formula  symmetry  system  theory  remark  formation enthalpy [eV per atom]
YGaAlN3  P2_1, monoclinic  -  rev-vdW-DF2  -  -1.3
YCI  C2/m  -  PET-MAD-S 1.6 (machine-learned potential)  doubtful: it includes the strain energy of another functional's geometry  -1.2
WTiSi2  P-6m2, hexagonal  -  PET-OMAD-S (machine-learned potential)  -  -0.4
α-NaFeO2-type SrHfN2  R-3m, rhombohedral  -  DFT-LDA  -  -1.7
TaWS2Se2  Pm, monoclinic  2D sheet, number of layers: 1  PET-OMat-S (machine-learned potential)  doubtful: it includes the strain energy of another functional's geometry  -0.8
HgZn2Te3  P3m1, trigonal  -  PET-OMat-S+D3(BJ) (machine-learned potential)  -  -0.3
BaCu2S2  I4/mmm, tetragonal  -  DFT (PBEsol)  -  -1.0
ScCu2AlO4  C2/m  -  DFT-LDA  doubtful: it includes the strain energy of another functional's geometry  -2.5
ordered NbWS2.5Se1.5  Pm, monoclinic  -  PBE+D3(BJ)  -  -0.9
Ti2Pt3Se10  P-3m1, trigonal  -  rev-vdW-DF2  doubtful: it includes the strain energy of another functional's geometry  -0.7
Sc3GaBAl3N8  Pm, monoclinic  -  PET-OMat-S (machine-learned potential)  -  -1.2
ordered Cs0.75Rb0.25Br0.5I0.5  I4mm, tetragonal  -  revPBE  -  -1.6
CdSnSi2O7  C2, monoclinic  -  r2SCAN meta-GGA  -  -2.4
ordered AgAsS1.5Se1.5  Cm, monoclinic  -  PET-OMat-S (machine-learned potential)  -  0.0
Ta2Se5  Pmmn, orthorhombic  -  PET-OMat-S (machine-learned potential)  doubtful: it includes the strain energy of another functional's geometry  -0.5
V10B4PbSi  I422, tetragonal  -  LAK  doubtful: it includes the strain energy of another functional's geometry  -0.4